First-principles data

hybrid DFT (HSE06) run on trigonal Te (space group P3221), (10-11) surface, 8.4 Å film (remark: doubtful: the step to a band edge, which was taken from another method's bands, may not hold here) finished: vacuum work function = 4.88 eV; vs experiment: Te (A8, P3121): work function 4.76 eV (photoelectric)
DFT-PBE run on MgZnAl4O8 (space group Cm), neutral O vacancy (site 4 of 8), 28-atom cell finished: calculated largest energy gap near the Fermi level = 2.565 eV, calculated gap between the highest occupied and lowest unoccupied levels = 2.565 eV
DFT-PBEsol run on Ni₆SiSe₂ (space group I4mm), (100) surface plane, 3.5-Å-thick slab finished: vacuum work function = 4.75 eV
PBE+D3(BJ) run on MoReS₄ (space group Pm) finished: density of states N(E) averaged over approximately EF ± 0.2 eV = 0.463 states/eV per atom, Hill-averaged shear modulus GH = 38.86 GPa, E_Hill = 94.74 GPa, polycrystalline Poisson's ratio ν (Hill average) = 0.219
DFT-PBEsol run on Cd₂AsP₃ (space group C2) finished: As–neighbour distance averaged over the 4 closest atoms = 2.523 Å, P–neighbour distance averaged over the 4 closest atoms = 2.420 Å
DFT-PBEsol run on B2 CoFe (space group Pm-3m), (110) surface, 4.0 Å film finished: mean NN distance = 2.346 Å, film thickness t from the outermost nuclear positions = 1.987 Å, minimum interatomic distance = 2.346 Å
DFT-PBE run on TaNbC2 (space group P-6m2), neutral Nb vacancy, 32-atom cell, from the pure elements (remark: doubtful: it includes the strain energy of another functional's geometry) finished: E_form = 4.46 eV
DFT-PBE run on galena (PbS) (space group Fm3̄m), (110) surface plane, 8.3-Å-thick slab finished: CBM depth below vacuum = 3.16 eV; vs experiment: PbS (Fm-3m): electron affinity 4.6 eV (300 K)
DFT (r2SCAN) run on Sr₂PdO₃ (space group Immm), (001) surface plane, 19.1-Å-thick slab finished: ionization potential (IP) = 2.92 eV
r²SCAN+D3(BJ) run on Nb₂WMoSe₈ (space group Pmm2), neutral Nb vacancy (V_Nb) (site 1 of 2), 24-atom supercell, elemental reference states finished: E_form = 5.30 eV
rev-vdW-DF2 run on Ge₁₁Si₄C (space group Pm), neutral Si vacancy (V_Si) (site 1 of 4), 32-atom supercell, elemental reference states (remark: doubtful: it includes the strain energy of another functional's geometry) finished: E_form = 1.84 eV
DFT-PBE run on FeB-type YNi (space group Pnma), (010) surface, 10.3 Å film finished: calculated electronic band gap = 0.00 eV